rev-vdW-DF2 run on stack of α-In2Se3 (fourfold side up), α-In2Se3 (fourfold side down) and α-In2Se3 (fourfold side down) (bottom to top) in AcBbA CaAbC BcCaB stacking, stacking listed bottom to top, anions in uppercase (remark: not checked against measurements) finished: lattice constant a (taken from the isolated layer and kept fixed) = 4.057 Å
r²SCAN+rVV10 run on a bilayer of H-WSTe (S-W-Te from the bottom) sliding from AbA BaB to AbA CbC stacking, sites lettered from the bottom, anions in capitals finished: lattice constant a (taken from the isolated layer and kept fixed) = 3.350 Å
rev-vdW-DF2 run on a parallel bilayer of WSi2N4 sliding from AbBcBbA BcCaCcB to AbBcBbA CaAbAaC stacking, under a vertical pressure of 8 GPa, sites lettered from the bottom, anions in capitals (remark: not checked against measurements) finished: lattice constant a (taken from the isolated layer and kept fixed) = 2.909 Å, change in the electrostatic potential step (top vacuum minus bottom vacuum) = -734.6 mV, half the magnitude of the change in 2D out-of-plane polarization on switching = 3.252 pC/m, max. interlayer shear stress = 1576 MPa, 2D elastic coefficient C11 for an individual layer = 558.6 N/m, 2D elastic coefficient C12 for an individual layer = 156.1 N/m
r²SCAN+rVV10 run on a 6-layer stack of WS2 in AbA CaC AbA CaC AbA BcB stacking, sites lettered from the bottom, anions in capitals finished: lattice constant a (taken from the isolated layer and kept fixed) = 3.173 Å, electrostatic potential jump from the vacuum below to the vacuum above = -54.9 mV, out-of-plane 2D polarisation (positive upwards) = -0.486 pC/m
r²SCAN+rVV10 run on bilayer of PtSSe (Se-Pt-S from the bottom) on GaS sliding from AbbA BcA to AbbA CaB stacking, site order bottom to top, uppercase = anion, coherently strained layers (remark: not checked against measurements) finished: lattice constant a = 3.591 Å, ε_biax(GaS layer) = 0.40 %, in-plane strain of the PtSSe layer (Se-Pt-S from the bottom), biaxial = -0.44 %, magnitude of the electrostatic potential step across a lone PtSSe layer on this lattice = 0.737 V, change in the electrostatic potential step (top vacuum minus bottom vacuum) = 75.5 mV, half the magnitude of the change in 2D out-of-plane polarization on switching = 0.334 pC/m
DFT (PBEsol) run on monolayer of AlGaSe₃ adopting the α-In₂Se₃ structure, layer sequence Se–Ga–Se–Al–Se from top to bottom, relaxed from a polar start, tetrahedral metal below and octahedral metal above (remark: not checked against measurements; another form is lower than the polar one) finished: lattice constant a = 3.763 Å, thickness from atomic positions (z_max − z_min) = 6.29 Å, z of the middle anion minus the mean metal z = 0.355 Å, out-of-plane 2D polarisation (positive upwards) = -11.46 pC/m, electric potential of the vacuum above relative to the vacuum below = -1.294 V
DFT (PBEsol) run on monolayer of GaInSe₃ adopting the α-In₂Se₃ structure, layer sequence Se–In–Se–Ga–Se from top to bottom, relaxed from a polar start, tetrahedral metal below and octahedral metal above (remark: not checked against measurements) finished: lattice constant a = 3.914 Å, thickness from atomic positions (z_max − z_min) = 6.48 Å, z of the middle anion minus the mean metal z = 0.317 Å, out-of-plane 2D polarisation (positive upwards) = -11.19 pC/m, electric potential of the vacuum above relative to the vacuum below = -1.263 V
rev-vdW-DF2 run on antiparallel bilayer of H-WTe2 on GaS sliding from AbbA BaB to AbbA CbC stacking, site order bottom to top, uppercase = anion, coherently strained layers (remark: not checked against measurements) finished: lattice constant a = 3.565 Å, change in the electrostatic potential step (top vacuum minus bottom vacuum) = -3.7 mV, half the magnitude of the change in 2D out-of-plane polarization on switching = 0.016 pC/m
r²SCAN+rVV10 run on bilayer of WSiGeN4 (N-Ge-N-W-N-Si-N from the bottom) on WSi2N4 sliding from AbBcBbA BcCaCcB to AbBcBbA CaAbAaC stacking, site order bottom to top, uppercase = anion, coherently strained layers (remark: not checked against measurements) finished: lattice constant a = 2.919 Å, ε_biax(WSi₂N₄ layer) = 0.82 %, biaxial strain of the WSiGeN4 (N-Ge-N-W-N-Si-N from the bottom) layer = -0.88 %, magnitude of the electrostatic potential step across a lone WSiGeN₄ layer on this lattice = 0.553 V, change in the electrostatic potential step (top vacuum minus bottom vacuum) = -225.6 mV, half the magnitude of the change in 2D out-of-plane polarization on switching = 0.999 pC/m
rev-vdW-DF2 run on 0°-aligned GaS bilayer with one layer shifting laterally from AbbA BccB to AbbA CaaC registry, biaxially strained by -4%, stacking written from the bottom layer up, anion sites capitalized (remark: not checked against measurements) finished: a (constrained to the lattice constant of an identically strained monolayer) = 3.456 Å, change in the electrostatic potential step (top vacuum minus bottom vacuum) = 35.9 mV, half the magnitude of the change in 2D out-of-plane polarization on switching = 0.159 pC/m, max. interlayer shear stress = 263 MPa, 2D elastic coefficient C11 for an individual layer = 111.2 N/m, 2D elastic coefficient C12 for an individual layer = 32.3 N/m
rev-vdW-DF2 run on 4L GaSe (AbbA/CaaC/AbbA/BaaB), stacking listed bottom to top, anions in uppercase (remark: not checked against measurements) finished: lattice constant a (taken from the isolated layer and kept fixed) = 3.783 Å, electrostatic potential jump from the vacuum below to the vacuum above = -0.2 mV, out-of-plane 2D polarisation (positive upwards) = -0.002 pC/m
r2SCAN meta-GGA run on a CuInP2S6-type monolayer of CuYP2S6, relaxed from a polar start, dipole pointing up (remark: not checked against measurements; another form is lower than the polar one) finished: lattice constant a = 6.235 Å, thickness from atomic positions (z_max − z_min) = 3.40 Å, out-of-plane 2D polarisation (positive upwards) = 4.7 pC/m, electric potential of the vacuum above relative to the vacuum below = 0.531 V
DFT-LDA run on 4-layer stack of MoSi2N4 in AbBcBbA CaAbAaC AbBcBbA BcCaCcB stacking, stacking listed bottom to top, anions in uppercase (remark: not checked against measurements) finished: lattice constant a (taken from the isolated layer and kept fixed) = 2.878 Å, electrostatic potential jump from the vacuum below to the vacuum above = 136.5 mV, out-of-plane 2D polarisation (positive upwards) = 1.209 pC/m
optB86b-vdW run on bilayer of WSiGeN4 (N-Si-N-W-N-Ge-N from the bottom) sliding from AbBcBbA BcCaCcB to AbBcBbA CaAbAaC stacking, stacking listed bottom to top, anions in uppercase (remark: not checked against measurements) finished: lattice constant a (taken from the isolated layer and kept fixed) = 2.957 Å, change in the electrostatic potential step (top vacuum minus bottom vacuum) = -254.2 mV, half the magnitude of the change in 2D out-of-plane polarization on switching = 1.126 pC/m, peak interlayer shear stress (out of AbBcBbA CaAbAaC stacking) = 605 MPa
rev-vdW-DF2 run on WSSe bilayer on the AbA BcB-to-AbA CaC sliding path, upper layer S-W-Se and lower layer Se-W-S (bottom to top), under 4 GPa of vertical compressive stress, atomic planes lettered upward, capitals mark anions (remark: not checked against measurements) finished: lattice constant a (taken from the isolated layer and kept fixed) = 3.234 Å, change in the electrostatic potential step (top vacuum minus bottom vacuum) = 254.7 mV, half the magnitude of the change in 2D out-of-plane polarization on switching = 1.128 pC/m, 2D elastic coefficient C11 for an individual layer = 137.3 N/m, 2D elastic coefficient C12 for an individual layer = 26.4 N/m
DFT-LDA run on a bilayer of GaSe-type Ga2SSe (S-Ga-Ga-Se from the bottom) on HfS2 sliding from AbC AccA to AbC BaaB stacking, sites lettered from the bottom, anions in capitals, strained to a common lattice (remark: not checked against measurements) finished: lattice constant a = 3.593 Å, change in the electrostatic potential step (top vacuum minus bottom vacuum) = -75.2 mV, half the magnitude of the change in 2D out-of-plane polarization on switching = 0.333 pC/m, sliding barrier out of AbC AccA stacking = 21.82 meV per unit cell, sliding energy barrier per unit area out of AbC AccA stacking = 1.952 meV/Å^2, ΔEs per unit cell, starting from AbC BaaB stacking = 5.45 meV per unit cell
rev-vdW-DF2 run on antiparallel bilayer of MoGe2N4 sliding from AbBcBbA BaAcAaB to AbBcBbA CbBaBbC stacking, stacking listed bottom to top, anions in uppercase (remark: not checked against measurements) finished: lattice constant a (taken from the isolated layer and kept fixed) = 3.010 Å, peak interlayer shear stress (out of AbBcBbA BaAcAaB stacking) = 1080 MPa
rev-vdW-DF2 run on PtSSe(Se-Pt-S)/PtSe₂ on sliding AbC AbC → AbC BcA, PtSSe on top and its atoms listed from the bottom, site order bottom to top, uppercase = anion, coherently strained layers (remark: not checked against measurements) finished: lattice constant a = 3.669 Å, change in the electrostatic potential step (top vacuum minus bottom vacuum) = -14.5 mV, half the magnitude of the change in 2D out-of-plane polarization on switching = 0.064 pC/m
rev-vdW-DF2 run on ZrSSe(S-Zr-Se)/ZrS₂ on sliding AbC AbC → AbC BcA, ZrSSe on top and its atoms listed from the bottom, site order bottom to top, uppercase = anion, coherently strained layers (remark: not checked against measurements) finished: lattice constant a = 3.685 Å, change in the electrostatic potential step (top vacuum minus bottom vacuum) = -6.9 mV, half the magnitude of the change in 2D out-of-plane polarization on switching = 0.030 pC/m